Simulation summary

Compound, Symmetry, Case, Theory, Remark, net spin moment [μ_B/atom], expt.
tetragonal CuNiCo, I4mm, -, hybrid DFT (HSE06), -, 0.90, -
YTi2Mn3, P4/mmm, -, DFT (r2SCAN), doubtful, 1.17, -
orthorhombic NiMnO₂, Cmmm, at 12 GPa, DFT-LDA, -, 1.04, -
Ir3WO8, Immm, -, DFT (r2SCAN), -, 0.10, -
MgVI4, R-3m, +1.2% uniaxial strain along [11-20], optB88-vdW+U, -, 0.50, -
trigonal ordered VMoS₀.₅Se₃.₅, P3m1, -, rMS-RPBEl, -, 0.16, -
Cs3CuF6, P-1, -, PBEsol+SOC, -, 0.20, -
hexagonal Mn₃Ge, -, -1.5% strain applied along the [0001] axis, DFT (r2SCAN), -, 2.58, "unstrained Mn3Ge (D0_22, I4/mmm): saturation moment per atom 0.23 μB (298 K, composition Mn3.4Ge)"
ZrIr2Fe, P4/mmm, -, DFT (r2SCAN), doubtful: it relaxed to a cell whose proportions differ from the given one's by over 8%, 0.91, -
trigonal Ce₂O₂S, P-3m1, -, hybrid DFT (HSE06), -, 0.40, -
monoclinic IrBa₃O₆, C2/m, -, optB86b-vdW, not the ground state, 0.30, -
monoclinic ordered Zr₀.₅Ti₀.₅VS₄, C2/m, -, OFR2, -, 0.17, -